Calculations on AuCa2Mg (space group P4/mmm, no. 123) with BLYP yield a formation energy from the elements of -0.53 eV/atom.
With r2SCAN, we obtain for CaP2Zr (space group R-3m, no. 166) a formation energy from the elements of -1.48 eV/atom.
Calculations on CaCl4Na2 (space group Cmmm, no. 65) with LAK yield a formation energy from the elements of -2.42 eV/atom.
Calculations on Ga5As4Sb (space group I-4m2) with TPSS (remark: doubtful: it includes the strain energy of another functional's geometry) yield a formation energy from the elements of -0.27 eV/atom.